First-principles data

SCAN+rVV10 predicts that trigonal TaSn2Se4Te2 (P3m1, No. 156) has an average DOS within approximately ±0.2 eV of the Fermi level of 0.511 states/eV per atom.
TPSS gives orthorhombic AgCu5Sn2 (Pmm2, No. 25) an average DOS within approximately ±0.2 eV of the Fermi level of 0.249 states/eV per atom.
PBEsol gives PdNi2Cu2In (P3m1) an average DOS within approximately ±0.2 eV of the Fermi level of 0.589 states/eV per atom.
rMS-RPBEl gives Y2Sb (P4/nmm) an average DOS within approximately ±0.2 eV of the Fermi level of 0.771 states/eV per atom.
r²SCAN gives monoclinic Sc4SbTe4 (C2/m, No. 12) (+2% [001] uniaxial strain, lateral dimensions fixed) an average DOS within approximately ±0.2 eV of the Fermi level of 0.338 states/eV per atom, an energy relative to the unstrained structure of 2.624 meV atom⁻¹ and a tension-positive uniaxial stress of 1.457 GPa.
LAK gives hexagonal Pt2Al3 (P63/mmc, No. 194) (P = 9 GPa) an average DOS within approximately ±0.2 eV of the Fermi level of 0.369 states/eV per atom.
PBEsol predicts that cubic IrRh7 (Fm-3m, No. 225) has an average DOS within approximately ±0.2 eV of the Fermi level of 1.259 states/eV per atom, a GH of 185.9 GPa, a Hill-averaged Young's modulus of 464.4 GPa, an elastic stiffness constant C11 of 495.0 GPa, an elastic stiffness constant C12 of 215.1 GPa and an elastic stiffness constant C44 of 224.8 GPa.
LAK gives cubic WIrNi4 (F-43m, No. 216) ((001)-plane biaxial strain: -1.5%, cell clamped out of plane) an average DOS within approximately ±0.2 eV of the Fermi level of 0.985 states/eV per atom.
rev-vdW-DF2 predicts that RuMo3 (P21/m) (at 6 GPa) has an average DOS within approximately ±0.2 eV of the Fermi level of 0.938 states/eV per atom.
SCAN+rVV10 gives FePt4AgGa2 (P4/mmm) (remark: not the ground state) an average DOS within approximately ±0.2 eV of the Fermi level of 0.367 states/eV per atom, a spin polarization near EF of -38.33 % and a highest spin magnetic moment among all atomic sites of 3.308 μB.
HLE17 gives orthorhombic Sc4BiSe3 (Pmmm, No. 47) (-1.2% uniaxial deformation along [010]) an average DOS within approximately ±0.2 eV of the Fermi level of 0.700 states/eV per atom.
SCAN gives monoclinic TiNiCu2 (P21/m, No. 11) an average DOS within approximately ±0.2 eV of the Fermi level of 0.584 states/eV per atom.
PBEsol gives monoclinic Y3ScGeBiS2 (Pm, No. 6) an average DOS within approximately ±0.2 eV of the Fermi level of 0.319 states/eV per atom.
r2SCAN+rVV10 predicts that hexagonal InAl2C (P63/mmc, No. 194) (P = 2 GPa) has an average DOS within approximately ±0.2 eV of the Fermi level of 0.118 states/eV per atom.
r²SCAN predicts that Hf2S (P63/mmc) (-2.4% uniaxial strain along [1-100]) (remark: doubtful) has an average DOS within approximately ±0.2 eV of the Fermi level of 0.451 states/eV per atom.
HSE06 gives Ti2S (P63/mmc) an average DOS within approximately ±0.2 eV of the Fermi level of 0.419 states/eV per atom, a GH of 59.34 GPa, a Hill-averaged Young's modulus of 156.6 GPa, an elastic stiffness constant C11 of 184.0 GPa, an elastic stiffness constant C12 of 138.8 GPa and an elastic stiffness constant C13 of 86.80 GPa.
GAM predicts that orthorhombic Rh5Cu3 (Cmmm, No. 65) has an average DOS within approximately ±0.2 eV of the Fermi level of 1.478 states/eV per atom.
HSE06 predicts that orthorhombic Hf3PAs (Cmcm, No. 63) has an average DOS within approximately ±0.2 eV of the Fermi level of 0.268 states/eV per atom.
WC predicts that W (Fd-3m) (+2.25% biaxial strain in the (001) plane) has an average DOS within approximately ±0.2 eV of the Fermi level of 1.229 states/eV per atom.
HSE06 gives MoB (I41/amd) an average DOS within approximately ±0.2 eV of the Fermi level of 0.270 states/eV per atom.
r2SCAN+SOC gives tetragonal Mg2ScTiIr2Zn2 (P-4m2, No. 115) an average DOS within approximately ±0.2 eV of the Fermi level of 0.598 states/eV per atom.
r2SCAN+rVV10 predicts that NbS2 (R-3m) has an average DOS within approximately ±0.2 eV of the Fermi level of 0.612 states/eV per atom and an average electron speed at the Fermi level of 4.404 10⁵ m/s.
N12-SX predicts that tetragonal SrCuSe2 (P4/mmm, No. 123) has an average DOS within approximately ±0.2 eV of the Fermi level of 0.201 states/eV per atom and an average electron speed at the Fermi level of 10.52 10⁵ m/s.
r²SCAN gives monoclinic AgCu2In5 (Cm, No. 8) an average DOS within approximately ±0.2 eV of the Fermi level of 0.312 states/eV per atom.